DFT results

With r²SCAN, we obtain for SnAl2ZnP4 (I-4) a mass density of 3.49 g/cm³, a decomposition energy (negative if stable) of 2 meV per atom and a cohesive energy of 3.69 eV per atom. With r²SCAN, we obtain for AlBe2CuO4 (P-3m1) a mass density of 4.32 g/cm³, a decomposition energy (negative if stable) of 2 meV per atom and a cohesive energy of 5.94 eV per atom. With r²SCAN, we obtain for Zn2Ga4O7F (R3m) a mass density of 5.89 g/cm³, a decomposition energy (negative if stable) of 138 meV per atom, a cohesive energy of 4.41 eV per atom and an electronic DOS g(EF) of 0.07 per eV per atom. Calculations on InAuNb6 (P4/mmm) with r²SCAN yield a mass density of 9.85 g/cm³, a cohesive energy of 5.63 eV per atom and an electronic DOS g(EF) of 0.703 per eV per atom. Calculations on RbCdAsTe3 (Pmn21) with r²SCAN yield a mass density of 4.55 g/cm³, a decomposition energy (negative if stable) of 35 meV per atom and a cohesive energy of 2.44 eV per atom. Calculations on Mg7Y (P-6m2) with r²SCAN yield a mass density of 2.21 g/cm³, a decomposition energy (negative if stable) of 53 meV per atom, a cohesive energy of 2.01 eV per atom and an electronic DOS g(EF) of 0.56 per eV per atom. Calculations on Pt3SeS2 (P42/mmc) with r²SCAN yield a mass density of 10.28 g/cm³, a decomposition energy (negative if stable) of 18 meV per atom and a cohesive energy of 4.72 eV per atom. With r²SCAN, we obtain for ScAl2V8B11O33 (R32) a mass density of 3.93 g/cm³, a decomposition energy (negative if stable) of 11 meV per atom and a cohesive energy of 6.57 eV per atom. Calculations on GaBe2CuSe4 (I-4) with r2SCAN+rVV10 yield a mass density of 5.07 g/cm³, a decomposition energy (negative if stable) of 17 meV per atom and a cohesive energy of 3.95 eV per atom. Calculations on Nb2B2C (R-3m) with r²SCAN yield a mass density of 7.27 g/cm³, a decomposition energy (negative if stable) of 33 meV per atom, a cohesive energy of 7.27 eV per atom and an electronic DOS g(EF) of 0.34 per eV per atom. Calculations on MnAgO4 (I41/a) with r²SCAN yield a mass density of 5.13 g/cm³, a decomposition energy (negative if stable) of 102 meV per atom and a cohesive energy of 3.87 eV per atom. As measured, MnAgO4 (P21/c) has a density of 4.49 g/cm³ (298 K). Calculations on Al12La3Sb14 (P-3m1) (no spin) with r²SCAN yield a mass density of 4.64 g/cm³, a cohesive energy of 3.58 eV per atom and an electronic DOS g(EF) of 0.135 per eV per atom. Calculations on Be6NiCo2 (P-62m) with r²SCAN yield a mass density of 4.80 g/cm³, a decomposition energy (negative if stable) of 196 meV per atom, a cohesive energy of 4.19 eV per atom and an electronic DOS g(EF) of 0.30 per eV per atom. With r2SCAN+rVV10, we obtain for Bi2La (P21/c) a mass density of 9.37 g/cm³, a decomposition energy (negative if stable) of 17 meV per atom, a cohesive energy of 3.98 eV per atom and an electronic DOS g(EF) of 0.10 per eV per atom. With r2SCAN+U, we obtain for Ta2SnCoO8 (C2/c) a mass density of 8.06 g/cm³ and a decomposition energy (negative if stable) of 1 meV per atom. Calculations on ZnCu2SiTe3S (Cm) with r²SCAN yield a mass density of 5.46 g/cm³, a decomposition energy (negative if stable) of 48 meV per atom and a cohesive energy of 3.27 eV per atom. Calculations on TaLuPb2O6 (R3) with r²SCAN yield a mass density of 10.03 g/cm³, a decomposition energy (negative if stable) of 19 meV per atom and a cohesive energy of 6.09 eV per atom. Calculations on Ti2SrO5 (Cmmm) with r²SCAN yield a mass density of 4.75 g/cm³, a decomposition energy (negative if stable) of 68 meV per atom and a cohesive energy of 6.51 eV per atom. Calculations on NaAlSn5 (Cmc21) with r2SCAN+rVV10 yield a mass density of 5.00 g/cm³, a decomposition energy (negative if stable) of 30 meV per atom, a cohesive energy of 3.23 eV per atom and an electronic DOS g(EF) of 0.03 per eV per atom. With r2SCAN+rVV10, we obtain for AlYLa2Te6 (Cmc21) a mass density of 5.53 g/cm³, a decomposition energy (negative if stable) of 40 meV per atom and a cohesive energy of 4.59 eV per atom. Calculations on HgMg2Te3 (Fdd2) with r²SCAN yield a mass density of 5.10 g/cm³, a decomposition energy (negative if stable) of 11 meV per atom and a cohesive energy of 2.55 eV per atom. With r2SCAN+rVV10, we obtain for cubic N2O4 (Im-3) a mass density of 2.10 g/cm³, a decomposition energy (negative if stable) of -66 meV per atom and a cohesive energy of 3.70 eV per atom. In experiments on it, the density is 1.979 g/cm³ (solid, 78 K). With r2SCAN+U, we obtain for V3B7O12NI (I-4c2) a mass density of 4.13 g/cm³, a decomposition energy (negative if stable) of 36 meV per atom and an electronic DOS g(EF) of 0.26 per eV per atom. With r2SCAN+rVV10, we obtain for Tb4As3 (I-43d) a mass density of 8.76 g/cm³, a decomposition energy (negative if stable) of 83 meV per atom and an electronic DOS g(EF) of 0.91 per eV per atom.